{"compound": "Ti2MoGe2Si4", "space_group": "C222", "method": "r2SCAN-L", "remark": "doubtful: it includes the strain energy of another functional's geometry", "formation energy [eV per atom]": -0.33}
{"compound": "CdCoO2", "space_group": "P4/mmm", "method": "MACE-MPA-0 (machine-learned potential)", "volume [Å³ per atom]": 12.1}
{"compound": "Nb3VTe8", "space_group": "P-6m2", "method": "r2SCAN+D3(BJ)", "magnetic moment [μB per atom]": 0.30}
{"compound": "LiHfPd2", "space_group": "Fm-3m", "system": "on the lattice of MgHfPd2", "method": "SevenNet-0 (machine-learned potential)", "elastic constant C11 [GPa]": 79.47, "elastic constant C12 [GPa]": 84.78, "elastic constant C44 [GPa]": 13.17}